crystal; symmetry; system; method; formation energy from the elements [eV atom⁻¹]
ScNaTe2; Pnma; -; r2SCAN; -1.37
NpH3; P63/mmc; -; r2SCAN; -0.56
Cr4KS8; P-6m2; -; PBEsol; -0.85
Cd5Li6Se6S2; P-4m2; -; r2SCAN; -1.08
GaAuLa; P-62m; spin polarization neglected; r2SCAN; -0.81
Cl2·2H2O; P21/c; -; r2SCAN; -0.78
BeBaSiO4; P31c; -; r2SCAN; -3.19
PtCoBa2O6; Amm2; -; r2SCAN+U; -1.82
FeSO4F2; P4/n; -; r2SCAN+U; -1.59
MnGe(BO3)2; R-3; -; r2SCAN+U; -2.35
ZnRb3H5; I4/mcm; -; r2SCAN; -0.31
GaNd3O6; Cmc21; -; r2SCAN; -3.29
TiFe3Li4O8; C2/m; -; r2SCAN+U; -2.19
IrAlIn6SiO8; F-43m; -; PBE; -1.63
Mg2TiO6Te; P-3; -; r2SCAN+rVV10; -2.60
Sn2Ni2NbSc; P-4m2; -; r2SCAN; -0.54